Simulation summary

Task: estimate the ωB97X-D3(BJ) result for gaseous CH2NH2⁻ (singlet, anion of: aminomethyl radical) (remark: the ion is at best metastable).
Answer: zero-point energy 1.314 eV, lowest harmonic vibrational frequency 385 1/cm and max. harmonic vib. freq. 3548 1/cm

Task: estimate the ωB97X-D3(BJ) result for gaseous Cr(CO)2 (name: dicarbonylchromium).
Answer: zero-point energy 0.391 eV, lowest harmonic vibrational frequency 49 1/cm and max. harmonic vib. freq. 2155 1/cm

Task: estimate the ωB97X-D3(BJ) result for gaseous OsMe4 (name: tetramethylosmium).
Answer: zero-point energy 3.916 eV

Q: What does ωB97X-D3(BJ) give for gaseous Si(NH3) (name: amminesilicon)?
A: The zero-point energy is 1.039 eV, the lowest harmonic vibrational frequency is 374 1/cm and the max. harmonic vib. freq. is 3610 1/cm.

Q: What does ωB97X-D3(BJ) give for gaseous OEt (name: ethoxyl radical) (remark: a structure keeps a stray imaginary mode)?
A: The zero-point energy is 1.759 eV and the max. harmonic vib. freq. is 3149 1/cm.

Q: What does ωB97X-D3(BJ) give for gaseous SeMeCl⁻ (doublet, anion of: chloro(methyl)selenium)?
A: The zero-point energy is 1.020 eV, the lowest harmonic vibrational frequency is 100 1/cm and the max. harmonic vib. freq. is 3170 1/cm.

Q: What does ωB97X-D3(BJ) give for gaseous AlCl2(OCH2CF3)⁺ (doublet, cation of: dichloro(2,2,2-trifluoroethoxo)aluminium)?
A: The zero-point energy is 1.335 eV.

Task: estimate the ωB97X-D3(BJ) result for gaseous H3PO3⁺ (doublet, cation of: phosphonic acid).
Answer: zero-point energy 1.160 eV, lowest harmonic vibrational frequency 216 1/cm and max. harmonic vib. freq. 3776 1/cm

Task: estimate the ωB97X-D3(BJ) result for gaseous SiMe2(SiH3)⁺ (singlet, cation of: dimethyl(silyl)silicon).
Answer: zero-point energy 2.671 eV

Q: What does ωB97X-D3(BJ) give for gaseous RuI2(CO)2⁺ (doublet, cation of: dicarbonyldiiodoruthenium)?
A: The zero-point energy is 0.511 eV, the lowest harmonic vibrational frequency is 59 1/cm and the max. harmonic vib. freq. is 2262 1/cm.

Q: What does ωB97X-D3(BJ) give for gaseous SbFBr (name: bromofluoroantimony)?
A: The zero-point energy is 0.065 eV.

Q: What does ωB97X-D3(BJ) give for gaseous Ni(MeCp)F⁻ (doublet, anion of: fluoro(methylcyclopentadienyl)nickel)?
A: The zero-point energy is 3.032 eV.

Task: estimate the ωB97X-D3(BJ) result for gaseous WSCl⁻ (triplet, anion of: chlorosulfidotungsten) (remark: a ground state's spin is unsure).
Answer: zero-point energy 0.058 eV

Task: estimate the ωB97X-D3(BJ) result for gaseous Ga(EtCp)Me2⁻ (doublet, anion of: (ethylcyclopentadienyl)dimethylgallium).
Answer: zero-point energy 5.702 eV

Q: What does ωB97X-D3(BJ) give for gaseous RuMe (name: methylruthenium)?
A: The zero-point energy is 0.926 eV, the lowest harmonic vibrational frequency is 521 1/cm and the max. harmonic vib. freq. is 3086 1/cm.

Task: estimate the ωB97X-D3(BJ) result for gaseous SiHCl2I (name: dichloroiodosilane).
Answer: zero-point energy 0.369 eV, lowest harmonic vibrational frequency 128 1/cm and max. harmonic vib. freq. 2325 1/cm